DFT results

- bare monoclinic-phase HfO<sub>2</sub> (001) substrate, C atom (in C3H7O; bonded to H, O and 2 C) of reacted iPrOH (split into C3H7O (on Hf) and H (on O)), coverage 0.95 × 10¹⁴ cm⁻²: PBEsol ΔSCF on r2SCAN+rVV10 geometries (remark: not checked against measurements; the surface is metastable, as it has a lower form; other products may be lower) C 1s BE shift referenced to C bonded to H, O and 2 C in gas-phase iPrOH -0.48 eV